According to LDA, BaTaNbO6 (Cm) (+1.5% uniaxial strain along [001], other dimensions held) has a theoretical band gap of 3.45 eV.